Simulation summary

Calculations on monoclinic ordered Mg₀.₅Zn₀.₅O₂ in P2/m, No. 10 with DFT (r2SCAN) yield a net magnetization of 0.00 μB per atom. Calculations on orthorhombic Re₂RuB in Cmc2₁, No. 36 with DFT (r2SCAN) yield a net magnetization of 0.00 μB per atom. With DFT (r2SCAN), we obtain for tetragonal Ti₃Fe₄Ru₂Si₃ in I4/mmm, No. 139 a net magnetization of 0.00 μB per atom. With r2SCAN+rVV10, we obtain for monoclinic Ba₃Cd₂As₄ in C2/m, No. 12 a net magnetization of 0.00 μB per atom. With DFT (r2SCAN), we obtain for tetragonal LiC₂O₂ in I4/m, No. 87 a net magnetization of 0.00 μB per atom. Calculations on trigonal K₂Lu₃Zn₆Ge₄ in P3̄m1, No. 164 with DFT (r2SCAN) yield a net magnetization of 0.00 μB per atom. With DFT (PBE), we obtain for hexagonal RuPdB₂ in P6̄m2, No. 187 a net magnetization of 0.00 μB per atom. Calculations on rhombohedral CaMnAsH in R3̄m, No. 166 with DFT (r2SCAN) yield a net magnetization of 0.00 μB per atom.